DFT results

With rev-vdW-DF2, we obtain for C6* (chain) → CCCCC* + C* on Mo(110) (chain-C6: a chain of bare carbon atoms) (remark: this method missed its lab check) an activation barrier relative to the adsorbed reactant of 1.50 eV.
With RPBE on r²SCAN geometries, we obtain for Ni on Cu's site at the coherent twin boundary on (111) in Cu (space group Fm-3m) (remark: not checked against measurements) a segregation energy at the site closest to the fault plane (negative = bound) of 0.019 eV and a segregation energy at the lowest-energy site near the fault (negative = bound) of -0.003 eV.
With r²SCAN, we obtain for N_O in amorphous In-Zn oxide (In:Zn = 1:5) (charge 0, with N bonded to Zn at 2.06 Å, Zn at 2.08 Å, In at 2.20 Å, In at 2.34 Å) (remark: a learned potential made the glass) a Bader charge on that N atom of -1.26 e.
Calculations on CHNH(ads) → CNH(ads) + H(ads) on Si-terminated NiSi2(111) with harmonic transition-state theory on RPBE//rev-vdW-DF2 yield a log₁₀ of the forward rate constant kf (s⁻¹) at 200 °C of 2.7, a log₁₀ of the forward rate constant kf (s⁻¹) at 300 °C of 4.5, a log₁₀ of the forward rate constant kf (s⁻¹) at 400 °C of 5.8 and a lg(k_rev/s⁻¹) at 300 °C, site-normalised, unit coverages of 8.6.
Calculations on interstitial F neighboring a substitutional Zn dopant in elemental silicon-I (spin-1/2 center with charge 0, near-Cs symmetry) with PBEsol on HSE06 geometries yield a sum of F atomic spin populations of 0.01 electrons, a sum of Si atomic spin populations of 0.90 electrons and a sum of Zn atomic spin populations of 0.09 electrons.
With rev-vdW-DF2, we obtain for the reaction Al(iPr-amd)(CH3)* → Al(CH3)* + iPr-amd* on Al-terminated θ-CuAl2(001) (iPr-amd: N,N'-diisopropylacetamidinate) (remark: the saddle has no imaginary mode on a rigid slab) an aluminum-nitrogen distance in the activated complex (bond being broken) of 3.33 Å and a zero-point energy contribution to the forward activation barrier of -0.03 eV.
Calculations on an S atom (in C2H5S; bonded to C, and to 2 La of the surface; accepting an H bond from O) of the adsorbed product of the step OH* + EtSH → SEt* + H2O on hydroxyl-terminated hexagonal La2O3(0001) with a surface OH density of 10.0 nm⁻² (surface concentration Γ = 0.83 nm⁻²) with r²SCAN ΔSCF on r²SCAN+rVV10 geometries (remark: not checked against measurements; one of several forms of this termination; the surface is metastable, as it has a lower form; the product may have lower forms) yield an initial-state part of the S 2p3/2 shift (relative to S bonded to H and C in gaseous EtSH) of -2.10 eV.
With RPBE at r²SCAN's lattice, we obtain for interstitial B in alpha-quartz SiO2 (space group P3221) (charge +3, C2 symmetry, local vibrational mode: the 3rd highest of 4, in a phonon gap) (remark: its lab check passed, but had no case like this) a harmonic vibrational frequency of 888 cm⁻¹.